formula & symmetry & system & theory & remark & result \\
\hline
In2GaBP4 & Pmm2 & - & HSE06 & - & average volume per atom 20.2 Å3/atom \\
trigonal Ni₂PtCoSi₅ & P3m1 & (112̄0) facet, 7.5 Å film & LDA & - & calculated bandgap energy 0.00 eV \\
orthorhombic AlYN₂ & Pna2₁ & - & PBEsol & - & average volume per atom 13.6 Å3/atom \\
orthorhombic AgPd₃La₂Ge₄ & C222 & gallium incorporated on the germanium sublattice (site 1 of 3), 1 in 12 & PBEsol & - & substitution energy E_sub 0.00 eV \\
Sc2MnNiO6 & P21/c & (010) surface, 5.3 Å film & PBEsol & not the ground state & largest atomic spin magnetic moment 2.430 Bohr magnetons \\
monoclinic In₃Se₂S₂ & C2/m & - & r2SCAN & - & average volume per atom 24.0 Å3/atom \\
monoclinic BiAg₃Se₄ & C2/m & antimony incorporated on the selenium sublattice (next to 4 Ag and 2 Bi), 1 in 16 & vdW-DF-cx & doubtful: it includes the strain energy of another functional's geometry & substitution energy E_sub 0.73 eV \\
monoclinic TiZrHfS₆ & Cm & 2D form, 1 layer & HSE06+D3 & - & cleavage energy 0.25 J/m² \\
orthorhombic GaInAs₂ & Amm2 & selenium incorporated on the arsenic sublattice (next to 1 As and 5 In), 1 in 24 & optB88-vdW & doubtful: it includes the strain energy of another functional's geometry & substitution energy E_sub -0.67 eV \\
alpha-MoB₂ & - & (112̄0) facet, 4.5 Å film & PBEsol & - & WF 5.24 eV \\
Pd₂SrP₄ & - & thin film exposing the (100) face, about 10 Å thick (on the ordered crystal's own axes), with Sb for the outermost P & HSE06 & - & WF 3.94 eV \\
hexagonal GaY₆As₂ & P6̄2m & (101̄0) facet, 6.8 Å film & r2SCAN & - & γ_surf 0.79 J/m² \\
monoclinic Al₂Ga₃In₃As₈ & Cm & - & LDA & - & calculated energy gap between occupied and unoccupied states 0.000 eV \\
InCrO2 & R-3m & (11-20) surface, 6.0 Å film & LDA & - & magnetic moment per atom 0.69 μB/atom \\
LaIr & P63/mmc & (10-10) surface, 7.7 Å film & r²SCAN+SOC & - & γ_surf 0.97 J/m² \\
triclinic In₆As₅Sb & P1̄ & germanium incorporated on the arsenic sublattice (site 2 of 3), 1 in 10 & r2SCAN & - & electronic density of states near the Fermi level (within about 0.4 eV) 0.471 states/eV per atom \\
cubic perovskite FeSrO₃ & - & cadmium incorporated on the iron sublattice, 1 in 7 & r²SCAN+rVV10 & - & electronic density of states near the Fermi level (within about 0.4 eV) 0.106 states/eV per atom; spin polarisation near the Fermi level 54.55 %; total spin magnetic moment of the cell 22 Bohr magnetons; largest atomic spin magnetic moment 3.007 Bohr magnetons \\
tetragonal TaHfC₂ & P4/nmm & (001) facet, 9.0 Å film & optB88-vdW & - & electronic density of states near the Fermi level (within about 0.2 eV) 0.278 states/eV per atom \\
SrAgIn2 & R-3m & (11-20) surface, 9.3 Å film & r2SCAN & - & WF 3.69 eV \\
orthorhombic Pd₃CoZr₂Ge₃ & Amm2 & - & PBEsol & - & formation energy per atom -0.66 eV per atom \\
rhombohedral Cu₂Ni₃ & R3̄m & (101̄1) facet, 6.4 Å film & PBEsol & - & mean distance to the closest neighbouring atom 2.398 Å; film thickness t from the outermost nuclear positions 5.568 Å; shortest nearest-neighbor distance 2.363 Å \\
rhombohedral Pd₆Ba₂SiP & R3̄m & neutral interstitial phosphorus, 30-atom cell, from the pure elements & LDA & doubtful: it includes the strain energy of another functional's geometry & energy of formation -0.08 eV \\
BaZn2Bi2 & I4/mmm & neutral Ba interstitial, 25-atom cell, from the pure elements & HSE06 & doubtful: it includes the strain energy of another functional's geometry & energy of formation 2.16 eV \\
orthorhombic Co₂Ir₂NbTi & Amm2 & - & PBEsol & - & average volume per atom 13.2 Å3/atom \\